Simulation summary

[LDA] FeNiO6Sr2 [No. 225]: electronic DOS in a window of about ±0.2 eV centered on the Fermi energy = 0.492 states/eV per atom, spin polarisation of the electronic states near the Fermi level = -58.35 %, max. atomic spin moment ms = 2.493 μ_B
[PBEsol] Cr3Si-type GeV3, biaxial ε∥ = -4.5%, (001) plane: electronic DOS in a window of about ±0.2 eV centered on the Fermi energy = 0.975 states/eV per atom, strain energy Es = 53.81 meV/atom, average in-plane stress (σxx + σyy)/2 (tensile > 0) = -17.91 GPa
[PBEsol] rock salt thorium mononitride: electronic DOS in a window of about ±0.2 eV centered on the Fermi energy = 0.465 states/eV per atom, ⟨vF⟩ = 7.414 10⁵ m/s, modulus of rigidity (Hill average) = 93.71 GPa, E_Hill = 242.0 GPa, single-crystal elastic constant C11 = 367.1 GPa, single-crystal elastic constant C12 = 106.5 GPa
[PBE] B7CCrNb [No. 6]: electronic DOS in a window of about ±0.2 eV centered on the Fermi energy = 0.138 states/eV per atom
[RPBE] NbW3O8, sheet: electronic DOS in a window of about ±0.2 eV centered on the Fermi energy = 0.113 states/eV per atom
[revTPSS] CN2Zr3 [No. 71]: electronic DOS in a window of about ±0.2 eV centered on the Fermi energy = 0.281 states/eV per atom
[r2SCAN] TiHfGe2Si2 [C2]: electronic DOS in a window of about ±0.2 eV centered on the Fermi energy = 0.326 states/eV per atom
[r2SCAN+D3(BJ)] AlB3N2P2 [No. 156], biaxial ε∥ = +1.2%, (0001) plane: electronic DOS in a window of about ±0.2 eV centered on the Fermi energy = 0.167 states/eV per atom, average in-plane stress (σxx + σyy)/2 (tensile > 0) = 5.543 GPa